DFT results

the gas-phase reaction ScCp2(hmds) → ScCp2 + hmds, hmds: bis(trimethylsilyl)amido by PBE0-D3(BJ) (remark: not checked against measurements) => bond dissociation enthalpy, ΔH_298 400.7 kJ/mol, entropy of reaction at 298 K and 1 bar 245 J/(mol K)